Simulation summary

Crystal	Space group	Case	Method	Remark	Result
a-InGaZnO4 functionalized with OH at 6.9 groups/nm²	-	surface O atom (bonded to H and In, and to Al of the adsorbate; 0.7 Å above the adsorbate-free surface's top heavy atom) beside the adsorbed product of the step O-H* + O-AlMeCl* → (O)2AlCl* + CH4 (earlier: AlMe2Cl monomer binds at O-H and loses Me as CH4), θ = 0.86 nm⁻²	HSE06 ΔSCF on r2SCAN+rVV10 geometries	its lab check passed, but had no case like this; one small patch, and a learned potential made the glass; the surface is metastable, as it has a lower form; the product may have lower forms	binding energy E_b of the oxygen 1s level with respect to the vacuum level of the surface without adsorbates (calibrated to one measured line) 536.66 eV; O 1s BE shift from the substrate signal 2.13 eV
the reaction Ru(Me-amd)2(CO)2* → Ru(Me-amd)2(CO)* + CO* on Ru(0001) precovered with 23.9 B per nm²	-	1.59 nm² cell, Me-amd: N,N'-dimethylacetamidinate	harmonic transition-state theory on RPBE//rev-vdW-DF2	the surface itself rearranges; the barrier may be too high, as the path starts above the reactants' lowest state; the search may have missed a lower arrangement of the layer; may be too fast, as any rise to the separated fragments isn't counted	200 °C forward rate constant, log10(k/s⁻¹) -26.6; 300 °C forward rate constant, log10(k/s⁻¹) -19.8; 400 °C forward rate constant, log10(k/s⁻¹) -15.0
amorphous In-Ga-Zn oxide (In:Ga:Zn = 1:1:2)	-	O atom (bonded to 1 Ga and 3 Zn; 3.60 Å from the defect) at interstitial H (charge -1; as a hydroxyl; nearest metals Zn at 2.4 Å, Zn at 2.5 Å, Zn at 2.5 Å, Ga at 2.5 Å and Zn at 2.9 Å)	LAK on r2SCAN geometries	such values missed their lab check; a learned potential made the glass; it may ionize in a larger cell; metals trap two of the electrons, and in HSE06 such forms are almost never as stable as charge +1	nuclear quadrupole coupling constant C_Q of ¹⁷O -2.55 MHz
C on Si's site with added H near the interface of SiO2 on Si0.75Ge0.25(001) strained to Si	-	3.5 Å into the Si0.75Ge0.25 from interface 1	hybrid DFT (HSE06)	one site in one model	net spin moment, q = 0 1 μ_B; largest Hirshfeld-projected spin on any one atom, an Ge atom, charge state 0 0.47 μ_B
reaction Ir(cod)(Cp)* → Ir(cyclo[CCHCHCHCH])(cod)* + H* on Ir(211) precovered with 1.6 (Cp) per nm²	-	1.82 nm² cell, cod: 1,5-cyclooctadiene	rev-vdW-DF2	the barrier may be far too high, as the path may not begin at the reactant's lowest pose	carbon-hydrogen distance in the activated complex (bond being broken) 1.46 Å; imaginary frequency of the transition state (magnitude, rigid slab) 737 cm^-1; net Bader charge on the adsorbate in the activated complex -0.32 e; ZPE correction to the forward barrier -0.25 eV
shorted capacitor of wurtzite Al0.67Sc0.33N (0001) on Mo(110) and under Ru(0001)	-	8 cation planes thick, ordered alloy with zigzag chains of the rarer cation, bcc Mo and hcp Ru strained to fit the film, abrupt single-domain model, at the bottom electrode	RPBE on r2SCAN+rVV10 geometries	the same calculation in r2SCAN+rVV10 missed its lab check; includes any change in the interface's bonding	n-type SBH difference between polarization states (away from minus toward the electrode) -0.27 eV
a-Si2N2O surface with 1.7 NH2, 3.4 OH and 3.4 NH per nm², after 6.8 HCl per nm² have adsorbed	-	removal of one surface atom as NH3(g), 1.18 nm² surface cell	RPBE//r2SCAN+rVV10	not checked against measurements; a rebuilt layer, which a real surface needn't reach; an upper bound; one patch of a glass that a learned potential made; the starting surface has a lower form	removal energy at the easiest site found, with any ligands taken from the surface 1.16 eV
p(2×1)-O/W(110) (0.5 ML, threefold hollow)	-	O atom (bonded to 3 W of the surface) of reacted HCOOH (split into CH2O (on W) and O (on W)), θ = 0.88 nm⁻²	r2SCAN ΔSCF on r2SCAN+rVV10 geometries	not checked against measurements; other products may be lower	ΔBE(O 1s) vs. O bonded to C in HCOOH(g) (adsorbate-free surface work function Φ added) -3.49 eV; O 1s BE shift, initial-state part (adsorbate-free surface WF added, reference: O bonded to C in gas-phase HCOOH) 1.32 eV; electronic relaxation part of the work-function-corrected oxygen 1s XPS shift vs. O attached to C in HCOOH vapour (Φ of the adsorbate-free surface added) -4.81 eV
clean monoclinic HfO2(001)	-	ordered monolayer of the carboxylic acid C7HF5O2 (R-COOH → RCOO* + H*, R = pentafluorophenyl, H* on a surface anion), areal density 2.53 nm⁻², 2-molecule supercell	r2SCAN+rVV10 on rev-vdW-DF2 geometries	this kind of calculation missed its lab check; such changes were mostly too negative; the surface may rebuild to a lower form; includes a rearrangement of the surface	work function shift ΔΦ on coating (vacuum-level step, excluding band bending) -0.91 eV
hydroxyl-covered monoclinic ZrO2(-111) with a bridging OH density of 4.5 × 10¹⁴ cm⁻²	-	Ta atom (in C10H31N5Ta; bonded to 5 N, and to O of the surface) of reacted Ta(NMe2)5 (turned into C10H31N5Ta (with H from the slab, on O)), θ = 0.75 nm⁻²	r2SCAN ΔSCF on r2SCAN+rVV10 geometries	its lab check passed, but had no case like this; its calibration, in a metal, may not carry over; other products may be lower; less sure for a transition metal in a compound	binding energy E_b of the tantalum 4f7/2 level with respect to the vacuum level of the surface without adsorbates (calibrated to one measured line) 29.51 eV
TMS-functionalized amorphous SiO2 with 2.1 O-TMS groups/nm² and 2.1 OH groups/nm²	-	etch step (*O)3Si(OSi(CH3)3) + HF(g) + H2O(g) → (*O)2SiF(OSi(CH3)3) + *OH + H2O(g) (HF breaking the Si-O back bond, with H2O as the proton's relay), initial coordination shell of the reacting Si: 4 O at 1.59, 1.61, 1.65 and 1.65 Å, scissile bond 1.61 Å, supercell area 1.45 nm²	RPBE//r2SCAN+rVV10	r2SCAN+rVV10 missed its lab check on barriers; a better way to the gas may need less; one patch of a glass that a learned potential made; one site of one small amorphous model; the saddle covers only part of the step	overall activation barrier including desorption (largest uphill energy difference from any state to a later one) 1.55 eV
3C-SiC	F-43m, #216	diffusion of the P_Si-Va_Si complex, path: the lowest for long-range travel, charge 0	DFT (r2SCAN)	not checked against measurements	migration barrier E_m 4.48 eV
O–P bond cleavage in adsorbed PO on Pt(111), leaving O* and P*	-	-	RPBE//rev-vdW-DF2	-	reaction barrier measured from the adsorbed reactant 2.46 eV
thermal (non-plasma) ALD of MoSi2 on the Mo/Si-terminated tetragonal MoSi2(110) surface, MoI4 first, then Si3H8	-	doses: 10 Pa for 2 s then 100 Pa for 10 s, with 5 s purges	a mean-field microkinetic model on optB88-vdW//rev-vdW-DF2 (worse than guessing on published processes)	this model missed its lab check; growth from the precursor alone may be false; some by-products' volatility is assumed; self-limited growth	net Mo GPC at 300 °C 0.33 atoms/nm²; net Si GPC at 300 °C 0.65 atoms/nm²; net Mo GPC at 400 °C 6.0 atoms/nm²; net Si GPC at 400 °C 12 atoms/nm²
single palladium adatom at a close-packed step of Ag(100)	-	-	RPBE	the same calculation in r2SCAN+rVV10 missed its lab check on barriers	upper-terrace surface diffusion activation energy, hop mechanism 0.693 eV; step-edge diffusion barrier (hopping along the step's foot) 0.375 eV; step-descent barrier by hopping, from the upper step edge 0.889 eV; excess energy of the hop-down transition state over the terrace-hop transition state 0.172 eV; energy barrier for an adatom at the upper step edge to descend by exchange with a step-edge atom 0.371 eV; additional step-edge barrier for exchange descent, taken as descent saddle energy minus terrace saddle energy -0.346 eV
F-terminated α-Al2O3(0001) (15.3 F/nm²)	-	ligand transfer F* + TiCl4 → Cl* + TiFCl3, which hands Cl to a top Al atom (originally bonded to 3 O and 3 F; already with 2 Cl in place of as many F), 1.37 nm² surface cell	rev-vdW-DF2//r2SCAN+rVV10	not checked against measurements; a surface atom is also pulled from its site; the product has a lower form	reaction energy at infinite separation of both reactants and products 1.73 eV; desorption energy of the gaseous reaction product 1.10 eV